DFT results

AuAsO4 (I-4, no. 82), neutral As vacancy (V_As), 48-atom supercell
functional: r2SCAN+rVV10
total spin moment per cell: 5 μB
largest local spin magnetic moment μ_spin: 0.964 μB

RhPdO2 (R-3m)
functional: PBEsol+DMFT
largest long-lived d-shell local moment in the paramagnetic state: 0.108 μB
largest equal-time local magnetic moment of any d shell: 1.032 μB
quasiparticle mass enhancement factor m*/m_b: 1.288

Co-Ni-Al compound Co3NiAl4 (P4/mmm, no. 123), neutral Al vacancy (V_Al) (next to 8 Co), 32-atom supercell
functional: OFR2
remark: doubtful
total spin moment per cell: 0.963 μB

cesium calcium selenide (Cs2CaSe2) (Ibam, no. 72)
functional: DFT (PBEsol)
isotropic aggregate V_S: 1.189 km/s
θ_D from the mean sound velocity: 116.1 K

indium gallium aluminum nitride (In3GaAl3N7) (Cm, no. 8), Y on the In site (Y_In) (site 1 of 3), 1/6 substitution
functional: DFT (r2SCAN)
calculated maximum bandgap in the neighbourhood of the Fermi energy: 1.563 eV
calculated occupied-unoccupied gap: 1.563 eV

Au2N4TeSe (P1)
functional: PET-OMat-S+D3(BJ) (machine-learned potential)
remark: doubtful: it relaxed to a cell whose proportions differ from the given one's by over 8%
bulk modulus: 9 GPa

Sr2ZnO2I2, S on the O site (S_O) in a sheet, 1/8 substitution
functional: HSEsol
electron affinity: 3.2 eV

SrCaMgPBi (Cmc21)
functional: SevenNet-l3i5 (machine-learned potential)
G_Hill: 16.76 GPa
VRH Young's modulus: 42.30 GPa
highest zone-center phonon frequency of the computed cell: 279.4 cm⁻¹
Hill-averaged Poisson ratio: 0.261
polycrystalline longitudinal sound velocity: 3.413 km/s
isotropic aggregate V_S: 1.940 km/s